## ZrSnSe$_4$, free-standing 2D crystal, +1% uniaxial strain along a shortest lattice vector, other dimensions held
WC results
D(E) averaged from about 0.2 eV below to about 0.2 eV above E$_F$: 0.207 states/eV per atom

## Ni$_2$AlFe [P4/mmm, No. 123], +3% uniaxial strain along [001], other dimensions held
revPBE results
D(E) averaged from about 0.2 eV below to about 0.2 eV above E$_F$: 0.763 states/eV per atom
⟨v$_F$⟩: 3.225 10⁵ m/s
spin polarization near the Fermi level: -51.80 %
max. atomic spin moment m$_s$: 2.841 Bohr magnetons